* TaN (space group Fm-3m), free-standing 0.74 nm diameter [100] nanowire, 18 atoms per repeat, as Ta9N9, 300 K, current along the wire: PBEsol + non-self-consistent spin-orbit coupling on rescaled r2SCAN geometries (remark: not checked against measurements) ballistic conductance 5.99 G₀, ballistic conductance per cross-sectional area 1.08 ×10¹⁵ S/m², ratio to the bulk's ballistic conductance per area 0.763, ratio to the bulk's conductivity (at the same constant relaxation time) 0.606
* Al3Ir (space group P63/mmc, No. 194), freestanding 1.35-nm-diameter nanowire oriented along the [2-1-10] direction, 40 atoms per repeat, as Al30Ir10, 300 K, current along the wire: RPBE on rescaled r2SCAN geometries (remark: not checked against measurements) ballistic conductance 8.62 G₀, ballistic conductance per cross-sectional area 0.456 ×10¹⁵ S/m², ratio to the bulk's ballistic conductance per area 1.76, ratio to the bulk's conductivity (at the same constant relaxation time) 1.48
* RhSi (space group Pnma, No. 62), freestanding 0.61-nm-diameter nanowire oriented along the [100] direction, 12 atoms per repeat, as Rh6Si6, 300 K, current along the wire: PBEsol on rescaled r2SCAN geometries (remark: not checked against measurements; functionals differ widely on its moments) ballistic conductance (Fermi level shifted by -0.2 eV) 2.39 G₀, ballistic conductance (Fermi level shifted by -0.1 eV) 1.51 G₀, ballistic conductance (Fermi level shifted by +0.1 eV) 2.04 G₀, ballistic conductance (Fermi level shifted by +0.2 eV) 2.22 G₀
* OsSi (space group Pm-3m, No. 221), freestanding 0.56-nm-diameter nanowire oriented along the [111] direction, 10 atoms per repeat, as Os5Si5, 300 K, current along the wire: PBEsol on rescaled r2SCAN geometries (remark: not checked against measurements; partly reconstructed from the ideal cut; its moments gain little, and may vanish with more k-points) ballistic conductance 2.59 G₀, ballistic conductance per cross-sectional area 0.806 ×10¹⁵ S/m², ratio to the bulk's ballistic conductance per area 1.66, ratio to the bulk's conductivity (at the same constant relaxation time) 0.353, share of the ballistic conductance in the majority spin channel 43 %
* CTa (space group Fm-3m, No. 225), freestanding 0.42-nm-diameter nanowire oriented along the [110] direction, 4 atoms per repeat, as Ta2C2, 300 K, current along the wire: r2SCAN meta-GGA (remark: not checked against measurements; magnetic here, unlike the bulk, perhaps spuriously) ballistic conductance (Fermi level shifted by -0.2 eV) 1.03 G₀, ballistic conductance (Fermi level shifted by -0.1 eV) 0.359 G₀, ballistic conductance (Fermi level shifted by +0.1 eV) 0.391 G₀, ballistic conductance (Fermi level shifted by +0.2 eV) 0.968 G₀
* Al3Hf (space group I4/mmm, No. 139), freestanding 0.63-nm-diameter nanowire oriented along the [001] direction, D022 structure, 16 atoms per repeat, as Al12Hf4, 300 K, current along the wire: PBEsol on rescaled r2SCAN geometries (remark: not checked against measurements; partly reconstructed from the ideal cut) ballistic conductance 0.947 G₀, ballistic conductance per cross-sectional area 0.239 ×10¹⁵ S/m², ratio to the bulk's ballistic conductance per area 0.505, ratio to the bulk's conductivity (at the same constant relaxation time) 0.152, share of the ballistic conductance in the majority spin channel 31 %
* Al2Cu (space group I4/mcm, No. 140), freestanding 1.35-nm-diameter nanowire oriented along the [100] direction, 60 atoms per repeat, as Al40Cu20, 300 K, current along the wire: PBEsol on rescaled r2SCAN geometries (remark: not checked against measurements; partly reconstructed from the ideal cut) ballistic conductance 7.46 G₀, ballistic conductance per cross-sectional area 0.400 ×10¹⁵ S/m², ratio to the bulk's ballistic conductance per area 0.420, ratio to the bulk's conductivity (at the same constant relaxation time) 0.173
* TiN (space group Fm-3m), free-standing 1.58 nm diameter [110] nanowire, 62 atoms per repeat, as Ti31N31, 300 K, current along the wire: PBEsol on rescaled r2SCAN geometries (remark: not checked against measurements) ballistic conductance (Fermi level shifted by -0.2 eV) 9.11 G₀, ballistic conductance (Fermi level shifted by -0.1 eV) 10.0 G₀, ballistic conductance (Fermi level shifted by +0.1 eV) 9.62 G₀, ballistic conductance (Fermi level shifted by +0.2 eV) 11.8 G₀